Simulation summary

Within PBEsol, SrAg3Ga2 (P6/mmm) is found to have a formation energy of -0.26 eV per atom.

Within PBEsol, SbInF6 (R-3) (remark: doubtful: it relaxed to a cell whose proportions differ from the given one's by over 8%) is found to have a formation energy of -2.36 eV per atom.

Within TASK, Y2OS2 (P4/nmm) (on the lattice of Bi2OS2) (remark: doubtful) is found to have a hole mass (harmonic mean over directions) of 1.215 m_e.

Within PBEsol, Mn13Fe3 (Amm2) (remark: doubtful; without LO-TO splitting) is found to have a highest zone-center phonon of 301 cm⁻¹.

Cr7Ga (I4/mmm) was studied in r2SCAN (remark: doubtful), where its density of states within about 0.2 eV of the Fermi level equals 0.064 states/eV per atom, its spin polarisation near the Fermi level equals -62.26 %, its shear modulus (Hill average) equals 118.6 GPa, its Young's modulus (Hill average) equals 264.6 GPa, its elastic constant C11 equals 274.9 GPa and its elastic constant C12 equals 30.51 GPa.

CsSrBi (P4/nmm) (at 2 GPa) was studied in HSE06, where its calculated smallest direct gap equals 1.631 eV and its median energy of the optical transitions equals 3.981 eV.

VNi2Si2 (I4/mmm) was studied in SCAN (remark: doubtful: it includes the strain energy of another functional's geometry), where its formation energy equals -0.44 eV per atom.

LaTlSeTe (P-6m2) (-1.6% biaxial strain in the (0001) plane) was studied in vdW-DF-C09, where its volume equals 33.3 Å³ per atom.

In4NP2As (P3m1) was studied in SCAN0, where its calculated band gap equals 0.76 eV.

Within HSE06+D3, RuBi4Br2 (I4/m) is found to have a volume of 31.8 Å³ per atom.

Rb2SnH5F (I4mm) (+0.75% uniaxial strain along [100]) was studied in PBEsol, where its volume equals 16.9 Å³ per atom.

Within AK13, SrFeSb2O6 (R3) is found to have a largest spin moment on one atom of 3.702 μB.